When Zr3Te2 (I4/mmm) is calculated with r²SCAN+D3(BJ), the lowest optical phonon frequency at Γ (imaginary shown as negative) is 63.19 cm⁻¹.